{"compound": "a-In₂O₃", "system": "H atom (of a hydroxyl; nearest O at 0.978 and 1.97 Å; its O has In at 2.15 Å (which has 6 O), In at 2.20 Å (6 O), In at 2.29 Å (6 O)) at interstitial H (charge -1; as a hydroxyl; nearest metals In at 2.6 Å, In at 2.7 Å, In at 2.7 Å, In at 2.7 Å and In at 2.9 Å)", "method": "HSE06 on r2SCAN geometries", "remark": "such values missed their lab check, which had only other elements; a learned potential made the glass; it may ionize in a larger cell; metals trap two of the electrons, and in HSE06 such forms are almost never as stable as charge +1", "nuclear quadrupole coupling constant C_Q of ²H [MHz]": 0.252, "η_Q": 0.08}